First-principles data

formula, system, theory, remark, result
ilmenite-type LaYO3, "stress-free, space group R-3", r2SCAN+rVV10, not checked against measurements; the ilmenite-type cell's phonons weren't tested, mean bond length of La 2.429 Å; effective coordination number of La 5.8; mean bond length of Y 2.288 Å; effective coordination number of Y 5.9
4H hexagonal LaAlO3, "stress-free, space group P-62c", r2SCAN+rVV10, not checked against measurements; the 4H hexagonal cell's phonons weren't tested, mean bond length of La 2.660 Å; effective coordination number of La 10.7; mean bond length of Al 1.887 Å; effective coordination number of Al 6
perovskite phase of LaScO3, "(001)-oriented film under -2% biaxial strain, space group P21/m", r2SCAN+rVV10, not checked against measurements, mean bond length of La 2.506 Å; shortest bond of La 2.358 Å; effective coordination number of La 6.7; largest displacement of La from its ideal site 0.26 Å; mean bond length of Sc 2.080 Å; shortest bond of Sc 2.054 Å
"SrTiO3 (perovskite, 8 f.u. cell, 2 La in place of Sr, 2 Sc in place of Ti)", "one quasi-random cell, stress-free, space group Cc", r2SCAN+rVV10, not checked against measurements, mean bond length of La 2.627 Å; shortest bond of La 2.445 Å; effective coordination number of La 9.4; largest displacement of La from its ideal site 0.17 Å; mean bond length of Sr 2.719 Å; shortest bond of Sr 2.467 Å
perovskite phase of LaInO3, "Pnma, fully optimized at zero pressure", r2SCAN+rVV10, not checked against measurements, mean bond length of La 2.495 Å; shortest bond of La 2.374 Å; effective coordination number of La 6.2; largest displacement of La from its ideal site 0.33 Å; mean bond length of In 2.165 Å; shortest bond of In 2.157 Å